At the DFT (r2SCAN) level, O vacancy near the amorphous HfO2/amorphous SiO2 interface (3.1 Å from interface 1 in a-SiO2, coordinated by 2 Si) (remark: one site in one model; shallow levels aren't counted) shows a stable charge state q at EF = EV (amorphous HfO2) of 2 e and an equilibrium defect charge in the n-type limit, EF = EC of amorphous HfO2 of -1 e.